formula, symmetry, functional, result
tetragonal ZrPbBa2O6, P4/mmm, GGA-PBE, density 7.046 g/cm³; mean distance to the nearest neighbour 2.301 Å; lattice constant a 4.294 Å; lattice constant c 8.551 Å; mean distance from the Zr site to its 6 nearest neighbours 2.125 Å
In6AsSb5, Pm, GGA-PBEsol, density 5.665 g/cm³; mean distance to the nearest neighbour 2.760 Å; lattice constant a 7.896 Å; lattice constant b 4.564 Å; lattice constant c 11.16 Å; β of the conventional cell 90.06 °